Simulation summary

compound	case	theory	remark	result
cation-codoped polar orthorhombic ZrO2 containing Ga (3.12% of cation sites) and V (3.12% of cation sites)	zero stress, single Zr30GaVO64 SQS, lowest-energy unconstrained switching path found, 32 f.u. reversed	r²SCAN+rVV10	not checked against measurements	ferroelectric switching barrier 9.2 meV per formula unit
wurtzite AlN with Be on 8.33% of the cation sites and Si on 8.33% of the cation sites	stress-free, one quasi-random Al40Be4Si4N48 cell, uniform polarization reversal through the layered hexagonal structure	HSE06 on r²SCAN+rVV10 geometries	not checked against measurements	ferroelectric switching barrier 238.1 meV per formula unit
polar Pca2₁ phase of HfO2 with 6.25 cat.% Ca and compensating vacancies on 3.12% of O sites	(111) film, -2% biaxial strain, Hf30Ca2O62 SQS cell, homogeneous polarization switching via the tetragonal phase	HSE06 on r²SCAN+rVV10 geometries	not checked against measurements; the tetragonal structure is distorted	ferroelectric switching barrier 47.4 meV per formula unit
Hf/C co-substituted wurtzite Al0.67Sc0.33N (8.33% of cation sites Hf, 8.33% of anion sites C)	zero external stress, single Al28Sc16Hf4C4N44 SQS cell, concerted ferroelectric switching via layered hexagonal geometry	r²SCAN+rVV10	not checked against measurements	ferroelectric switching barrier 70.5 meV per formula unit; energy difference between the reversed and initial states at fixed dopant positions 15.5 meV per formula unit; P_sp (half the switching charge along c) 92.8 μC cm⁻²
polar Pca2₁ phase of HfO2 with 12.5 cat.% Sc and compensating vacancies on 3.12% of O sites	uniform cation-plane-crossing switching path through Pbcm (oxygen crosses), (111) film, ε_biax = +2%, one quasirandom Hf28Sc4O62 cell	DFT (PBEsol)	not checked against measurements	ferroelectric switching barrier 155.3 meV per formula unit; energy difference between the reversed and initial states at fixed dopant positions 1.1 meV per formula unit; P_sp (half the switching charge along c) 67.1 μC cm⁻²
wurtzite GaN with Ca on 12.5% of the cation sites and Ge on 12.5% of the cation sites	stress-free, one quasi-random Ga36Ca6Ge6N48 cell, lowest unconstrained path found for polarization reversal in 48 formula units	r²SCAN+rVV10	not checked against measurements	ferroelectric switching barrier 83.3 meV per formula unit
wurtzite-structure AlN containing 12.5 at.% strontium and 12.5 at.% silicon relative to total cations	zero external stress, single Al36Sr6Si6N48 SQS cell, concerted ferroelectric switching via layered hexagonal geometry	DFT (r2SCAN)	not checked against measurements	ferroelectric switching barrier 357.8 meV per formula unit; energy difference between the reversed and initial states at fixed dopant positions -11.4 meV per formula unit; P_sp (half the switching charge along c) 128.0 μC cm⁻²
wurtzite-structure GaN containing 8.33 at.% zinc and 8.33 at.% zirconium relative to total cations	(0001) thin film, -2% epitaxial strain, one Ga40Zn4Zr4N48 SQS supercell, lowest unconstrained path found for ferroelectric switching of 48 f.u.	DFT-LDA	not checked against measurements	ferroelectric switching barrier 115.9 meV per formula unit
polar Pca2₁ phase of Hf0.75Zr0.25O2 with 6.25 cat.% Sr and compensating vacancies on 3.12% of O sites	σ = 0, Hf23Zr7Sr2O62 SQS (one configuration), homogeneous P reversal through Pbcm, O anions traversing the metal planes	DFT-LDA	not checked against measurements	ferroelectric switching barrier 134.7 meV per formula unit; energy difference between the reversed and initial states at fixed dopant positions -3.3 meV per formula unit; P_sp (half the switching charge along c) 62.7 μC cm⁻²
cation-codoped polar orthorhombic Hf0.5Zr0.5O2 containing Al (6.25% of cation sites) and Ta (6.25% of cation sites)	uniform cation-plane-crossing switching path through Pbcm (oxygen crosses), (001) film, ε_biax = 0%, one quasirandom Hf14Zr14Al2Ta2O64 cell	DFT-LDA	not checked against measurements	ferroelectric switching barrier 143.0 meV per formula unit; energy difference between the reversed and initial states at fixed dopant positions 3.5 meV per formula unit; P_sp (half the switching charge along c) 72.5 μC cm⁻²
polar orthorhombic (Pca21) ZrO2 with Be on 3.12% of the cation sites and compensating vacancies on 1.56% of the O sites	(001) film at +2% biaxial strain, one quasi-random Zr31BeO63 cell, lowest unconstrained path found for polarization reversal in 32 formula units	HSE06 on r²SCAN+rVV10 geometries	not checked against measurements; the path passes a structure below both polar states; the saddle is unconfirmed	ferroelectric switching barrier 11.3 meV per formula unit
polar orthorhombic (Pca21) Hf0.25Zr0.75O2 with Ti on 6.25% of the cation sites	stress-free, one quasi-random Zr23Hf7Ti2O64 cell, lowest unconstrained path found for polarization reversal in 32 formula units	DFT (PBEsol)	not checked against measurements; may be too low; the saddle is unconfirmed	ferroelectric switching barrier 36.7 meV per formula unit